Computed values

We ran PET-OMat-S (machine-learned potential) on Cs4K4TeSe3 in I4mm and found that its bulk modulus is 13 GPa.